First-principles data

| Formula | Case | Method | Bond length from Ge to the ligand's O on N [Å] | Bond length from Ge to the ligand's carbonyl O [Å] | Shortest bond length from Ge to hydroxide [Å] | Longest bond length from Ge to hydroxide [Å] |
|---|---|---|---|---|---|---|
| [Ge(C2H4NO2)(OH)3] in aqueous solution | trigonal bipyramidal, singlet, ligand bound by 1 O on N and 1 carbonyl O, protonated at amide N; ligand, in any protonation state: acetohydroxamate | B3LYP-D4/C-PCM with no outer waters | 1.881 | 2.081 | 1.787 | 1.809 |